Computed values

HSE06@PBE run on HfGeO4 (I41/a), (001) surface, 8.0 Å film finished: EA = 3.55 eV
optB86b-vdW run on ordered W0.5Mo0.5SSe (No. 8), two-dimensional crystal, 3-layer (remark: doubtful) finished: EA = 3.77 eV
DFT-PBEsol run on Al3As2Sb (100) (No. 119), 8.3 Å slab finished: EA = 4.14 eV
AM05 run on MoS2 (molybdenum disulphide), two-dimensional crystal finished: EA = 4.23 eV
AM05 run on CuTaS3 (001) (No. 62), 17.5 Å slab finished: EA = 5.12 eV
DFT-PBE run on ilmenite-type sodium niobium oxide (10-11), 8.9 Å slab finished: EA = 2.59 eV
HSE06@PBE run on fluorite-type SrCl2 (Fm-3m), (111) surface, 4.0 Å film finished: EA = 1.85 eV
rSCAN run on zinc-blende magnesium selenide (110), 4.2 Å slab finished: EA = 3.14 eV
DFT (LDA) run on 2H-gallium(III) arsenide (11-20), 12.2 Å slab finished: EA = 4.38 eV; vs measured: GaAs (F-43m): electron affinity = 4.07 eV (p-type)
DFT-PBE run on M'-lutetium tantalate (010) (No. 13), 16.2 Å slab finished: EA = 3.60 eV
DFT-PBE run on ZrMo2O8, Nb substituting for Mo in a sheet, 25% Nb (remark: doubtful) finished: EA = 8.25 eV
DFT-PBEsol run on InGaSb2 (Pmn21), (100) surface, 6.7 Å film finished: EA = 4.47 eV